Simulation summary

Within DFT (LDA), tetragonal (P42/nmc) Hf0.5Zr0.5O2 with La on 6.25% of the cation sites and compensating vacancies on 1.56% of the O sites (stress-free, one quasi-random Hf15Zr15La2O63 cell) (remark: the same calculation in r2SCAN+rVV10 missed its lab check; the tetragonal cell is distorted, and is tetragonal only on average) is found to have an energy relative to the polar orthorhombic Pca2_1 phase of 4.9 meV per formula unit.
Within DFT (r2SCAN), the antipolar Pbca phase of ZrO2 with uncompensated oxygen vacancies at 3.12% of the oxygen sites (Zr32O62 supercell, cell shape and volume relaxed to zero stress) (remark: not checked against measurements) is found to have an energy relative to the polar orthorhombic Pca2_1 phase of -12.5 meV per formula unit.
Within LAK on r2SCAN geometries, an O atom (bonded to 2 In and 2 Zn; 3.36 Å from the defect) at an O vacancy holding one H (charge -1; as H on metal; the missing O was bonded to 2 In and 2 Zn; nearest metals Zn at 1.9 Å, In at 1.9 Å, Zn at 2.3 Å, In at 2.6 Å and Zn at 3.7 Å) in amorphous In-Ga-Zn-O (In:Ga:Zn = 2:1:3) (remark: such values missed their lab check; a learned potential made the glass; it may ionize in a larger cell; metals trap two of the electrons, and in HSE06 such forms are almost never as stable as charge +1) is found to have a ¹⁷O C_Q of 1.87 MHz.
the aqueous cleavage of the Si-O bond of Si(CH3)-O at a corner of the cage Si4O6, whose other corners bear H (a cluster model of a low-k organosilicate) by HF2⁻ (3 further explicit waters, etchant at 1 mol/L, associative path) was studied in ωB97M-V/SMD//B3LYP-D4 (remark: this method missed its lab check), where its complexation free energy at 25 °C (reactant complex minus separated reactants) equals 31.3 kJ mol⁻¹, its Gibbs free energy of the first transition state (Si-F bond formation) relative to the separated reactants at 25 °C equals 45.2 kJ mol⁻¹, its Gibbs free energy of the intermediate (adduct) relative to the separated reactants at 25 °C equals 31.1 kJ mol⁻¹, its free energy of the second transition state (Si–O bond breaking and 2 hydrogen transfers) with respect to the isolated reactants at 25 °C equals 38.7 kJ mol⁻¹ and its ΔGPC relative to isolated reactants (T = 25 °C) equals -41.4 kJ mol⁻¹.
Within PBE0-D3(BJ) on r2SCAN+rVV10 geometries, the reaction Si-F + HBr → Si-Br + HF of one molecule with one Si-F bond in fluorosilicate glass (SiOF) with 7% F (modelled as Si36F8O68) (at one 1.57 Å bond picked as typical, with the attacked Si bonded to 1 F and 3 O, and the leaving F to 1 Si) (remark: not checked against measurements; the glass is a bond-switching model) is found to have an initial-state energy (molecule next to the bond) referenced to the free gas and the bare glass of -0.39 eV.
Within DFT-PBEsol, the (114)[1-10] symmetric tilt GB in C11b-structured MoSi2 (remark: not checked against measurements) is found to have a work of separation into two free surfaces of 3.89 J/m^2.
Within HSE06 + Boltzmann transport with a constant mean free path, Ca3Ag2Al7 [R-3m, #166] (r2SCAN lattice parameters and atomic positions) (remark: not checked against measurements) is found to have a transverse orbital magnetoresistance Δρ/ρ at Bλ = 100 T nm (averaged over three axes) of 2.9 %, a transverse orbital magnetoresistance Δρ/ρ at Bλ = 1000 T nm (averaged over three axes) of 57 %, an ordinary (orbital) longitudinal magnetoresistance averaged over three axes at a field–mean-free-path product of 100 T nm of 1.2 % and an ordinary (orbital) longitudinal magnetoresistance averaged over three axes at a field–mean-free-path product of 1000 T nm of 20 %.
F hopping between interstitial positions in cubic diamond (carbon) (path: the lowest for long-range travel, charge -1) was studied in DFT (r2SCAN) (remark: depends on the cell's size; a rival form or path lies close; this method missed its lab check), where its minimum eigenvalue of ΔPij = Pij(saddle) − ⟨Pij(ground state)⟩, averaged over orientations, P being the elastic dipole tensor (positive for expansion) equals -28.1 eV, its middle eigenvalue of ΔP = P_saddle − ⟨P_ground state⟩, with ⟨ ⟩ the average over orientations (positive for lattice expansion) equals -1.6 eV and its max. principal value of the migration dipole tensor, transition state minus orientational average of the ground state (> 0 for expansion) equals 23.5 eV.